amorphous InGaZnO4, In atom (bonded to 6 O at 2.10 to 2.24 Å), defect-free, quenched sample 3
functional: r²SCAN with semicore states
remark: such values missed their lab check, which had only other elements; a learned potential made the glass
indium-115 quadrupolar coupling C_Q: -152 MHz